Computed values

Task: estimate the MACE-MPA-0 (machine-learned potential) result for Au₆CuAl₂ (space group C2/m) (biaxial ε∥ = +2.4%, (001) plane).
Answer: atomic volume 17.3 Å³/atom

Task: estimate the HSE06 result for β-Mg₂V₂O₇ (biaxial ε∥ = -3%, (001) plane).
Answer: calculated VBM–CBM gap 4.77 eV

Task: estimate the r2SCAN result for FeV₂Si₂ (space group P4/mbm).
Answer: lattice parameter a 6.121 angstrom, lattice constant c 3.374 angstrom, ρ 5.619 g/cm3 and mean distance to the closest neighbouring atom 2.366 angstrom

Q: What does r2SCAN give for CaIrPd (space group Imma)?
A: The reflectance at 589 nm is 61.60 %, the refractive index n (λ = 589 nm) is 2.562, the extinction coefficient κ (λ = 589 nm) is 3.742, the refractive index n (λ = 193 nm) is 1.327 and the extinction coefficient κ (λ = 193 nm) is 1.538.

Q: What does r2SCAN give for LiGaC (space group P63/mmc)?
A: The electron effective mass is 0.28 m₀.

Q: What does r2SCAN give for alpha-Bi₂O₃ (space group P2₁/c) (+2% axial strain along [100] at fixed cross-section)?
A: The hole effective mass (harmonic mean over directions) is 1.203 m₀, the energy relative to the unstrained structure is 1.832 meV atom⁻¹ and the axial stress under uniaxial loading (tensile positive) is 2.122 GPa.

Task: estimate the BEEF-vdW result for Mn₈Cr (space group I4/mmm).
Answer: near-Fermi-level density of states (DOS, window half-width ≈ 0.2 eV) 1.731 states/eV per atom, spin polarization near the Fermi level 37.85 % and largest local spin magnetic moment μ_spin 1.153 μB

Q: What does r2SCAN+rVV10 give for Mo₂AuSe₄ (space group Fd-3m) (remark: not the ground state)?
A: The atomic volume is 22.8 Å³/atom.

Q: What does BEEF-vdW give for Y₂PN₂ (space group I4/mmm)?
A: The formation energy from the elements is -0.66 eV atom⁻¹.

Task: estimate the HSE06 result for Cs₂Rb₂KCuP₂ (space group R-3m).
Answer: electron effective mass 0.24 m₀

Q: What does SevenNet-l3i5 (machine-learned potential) give for YSc₄GaN₆ (space group P2/m) (remark: without LO-TO splitting)?
A: The highest phonon wavenumber at q = 0 (without LO–TO splitting) is 652 cm^-1.

Q: What does r2SCAN give for Pb4SSe2Te (space group R3m) (R3m order with 30% unlike pairs)?
A: The atomic volume is 30.0 Å³/atom.